1. Ba$_{3}$CS (P4/nmm): r²SCAN density 3.71 g/cm³, energy above competing phases 23 meV/atom, cohesive energy 4.33 eV/atom, states at Fermi level 0.40 per eV per atom